Calculated properties

Formula & Case & Theory & Effective coordination number around Gd & Average bond distance of Gd to its bonded neighbors [angstrom] & Effective coordination number around Hf & Average bond distance of Hf to its bonded neighbors [angstrom] & Effective coordination number around O & Average bond distance of O to its bonded neighbors [angstrom] \\
\hline
antipolar HfO$_2$ (orthorhombic, Pbca, No. 61) with site occupancies of 6.25% Gd (cation) and 3.12% F (anion) & zero external stress, random alloy modelled by one Hf$_{30}$Gd$_2$O$_{62}$F$_2$ SQS & r2SCAN+rVV10 & 7.0 & 2.277 & 6.8 & 2.136 & 3.4 & 2.138 \\
HfO$_2$ (polar orthorhombic Pca2₁) doped with Gd on 6.25% of the cation sublattice and charge-balanced by vacancies on 1.56% of O sites & Hf$_{30}$Gd$_2$O$_{63}$ SQS supercell, one configuration, matched to the polar phase's (001) plane at -2% biaxial strain, own lowest-energy orientation & r2SCAN+rVV10 & 6.3 & 2.288 & 6.6 & 2.127 & 3.4 & 2.131 \\